DFT results

formula  case  functional  remark  result
a-SiO₂ slab with 4.1 surface OH per nm²  reaction O-[C3H9Si]* + SiH2I2 → O-SiH2I* + [C3H9Si]I at a full inhibitor layer of (dimethylamino)trimethylsilane (bound by SiMe3(NMe2) + H* → SiC3H9* + C2H7N; 2.8 per nm²), supercell area of 1.45 nm²  r²SCAN+rVV10  one patch of a glass that a learned potential made; the slab has a lower form  q_Bader of the reacting O atom at the transition state -1.66 e; q_Bader of the reacting I atom at the transition state -0.49 e
amorphous Ta₂O₅ at an OH density of 4.7 per nm² with adsorbed Ru(chd)(CO)₂*, formed by loss of CO from Ru(chd)(CO)₃  reaction Ru(chd)(CO)2* + H2 → Ru(chd)(CO)2(H2) (which leaves the surface), supercell area of 1.27 nm²  r²SCAN+rVV10  one patch of a glass that a learned potential made; the precursor's own reaction is doubtful; the saddle may be that of another motion; the slab has a lower form  q_Bader of the reacting O atom at the transition state -1.22 e; q_Bader of the reacting Ru atom at the transition state 0.79 e